{"formula": "RbAg3Te2", "sg": "P-3m1, No. 164", "xc": "PBEsol", "Debye temperature (elastic) [K]": 123.8}
{"formula": "CdO", "sg": "P63/mmc, No. 194", "measured": "CdO (NaCl structure, Fm-3m): Debye temperature = 255 K (diffraction, divalent-ion scattering factors, X-ray Debye-Waller factors)", "xc": "r²SCAN", "Debye temperature (elastic) [K]": 256.9}
{"formula": "BaLaIr", "sg": "P3m1, No. 156", "xc": "HSE06", "Debye temperature (elastic) [K]": 113.4}
{"formula": "Sc2Sn2O7", "sg": "C2/m", "xc": "PBEsol", "Debye temperature (elastic) [K]": 402.3}